First-principles data

Q: What does hybrid DFT (HSE06) give for Cu$_4$LiNa$_3$S$_4$ (space group C2/m)?
A: The mean bond length at the Na site for 12-fold coordination is 3.009 angstrom and the mean bond length at the Li site for 12-fold coordination is 2.917 angstrom.